Calculated properties

When the recoil ejection of SiF from the surface of H-passivated Si(110) (one H per top-layer Si) after substitution of F for H at 0.8 nm⁻² (SiF group with 3 Si–Si bonds to the solid and its Si at 1.31 Å below the outermost atom, launched as a whole along the outward normal, 1.25 nm² surface cell, T = 0 K) is calculated with r2SCAN molecular dynamics (remark: not checked against measurements), the residual outward E_trans of escaped SiF (est., E_recoil = 10.1 eV) is 0.49 eV.